crystal, space group, case, method, remark, ²⁹Si HFC A_xx (principal value of smallest magnitude) [MHz], ²⁹Si A-tensor principal component of second-largest magnitude [MHz], ²⁹Si A-tensor eigenvalue of greatest magnitude [MHz]
4H-silicon carbide, No. 186, "Mg–B complex (MgSi–BC), 4H polytype, charge -2, spin 1/2, on the quasi-cubic site of C and the quasi-cubic site of Si, about C3v symmetry, nucleus: Si with 4 C at 1.82 to 1.91 Å, 4.95 Å from the atom with the most spin, mean of 3 alike", HSE06 hybrid DFT, the isotropic part lacks core polarization, -1.97, -2.08, -4.22
α-quartz silica, No. 154, "vacancy–S complex (VO–SO), charge +1, spin 1/2, about C1 symmetry, nucleus: Si with 2 O at 1.61 to 1.63 Å and 1 S at 2.10 Å, with the most spin", HSE06 hybrid DFT, this charge is never the stable one; the isotropic part lacks core polarization, -965, -967, -1143
wurtzite zinc oxide, No. 186, "Si–Cu complex (SiZn–CuZn), charge +2, spin 1/2, about C1 symmetry, nucleus: Si with 4 O at 1.64 to 1.67 Å, part of the defect, 3.54 Å from the atom with the most spin", HSE06 hybrid DFT, the isotropic part lacks core polarization, 0.40, 0.44, -0.47
diamond cubic Si, Fd-3m, "W on Si's site, charge -1, spin 1/2, about D2d symmetry, nucleus: Si with 4 Si at 2.36 Å, 6.66 Å from the atom with the most spin, mean of 8 alike", HSE06 hybrid DFT, the isotropic part lacks core polarization, 1.52, 1.60, 1.69
hafnium silicate, No. 141, "H–Si complex (H_i–Si_Hf), charge +2, spin 1/2, about C1 symmetry, nucleus: Si with 5 O at 1.68 to 1.92 Å and 1 Si at 2.51 Å, part of the defect, 3.18 Å from the atom with the most spin", HSE06 hybrid DFT, the isotropic part lacks core polarization, 0.07, 1.13, 1.28
sinoite (disilicon dinitride oxide), -, "O–B complex (ON–BSi), charge +1, spin 1/2, about C1 symmetry, nucleus: Si with 1 O at 1.60 Å and 3 N at 1.69 to 1.82 Å, 1.82 Å from the atom with the most spin", HSE06 hybrid DFT, the isotropic part lacks core polarization, 24.0, 24.5, 25.2
zinc-blende SiGe, -, "Ga–Ga complex (GaSi–GaSi), an ordered alloy, charge -1, spin 1/2, about C2v symmetry, nucleus: Si with 4 Ge at 2.40 Å, 9.92 Å from the atom with the most spin, mean of 2 alike", HSE06 hybrid DFT, the cell is far too small for this state; the isotropic part lacks core polarization, 1.34, 1.46, -4.27
zinc-blende indium phosphide, No. 216, "Si–O complex (SiIn–OP), charge +1, spin 1/2, about Cs symmetry, nucleus: Si with 1 O at 1.62 Å and 3 P at 2.30 to 2.37 Å, part of the defect, 4.22 Å from the atom with the most spin", HSE06 hybrid DFT, this charge is never the stable one; the isotropic part lacks core polarization, -11.8, -11.9, -18.2
β-Si3N4, P63/m, "Hf on Si's site next to O on N's site, charge 0, spin 1/2, on the N site with 3 Si at a mean 1.73 Å, about Cs symmetry, nucleus: Si with 1 O at 1.70 Å and 3 N at 1.70 to 1.75 Å, 2.96 Å from the atom with the most spin", HSE06 hybrid DFT, this charge is never the stable one; the isotropic part lacks core polarization, -10.7, -11.4, -13.0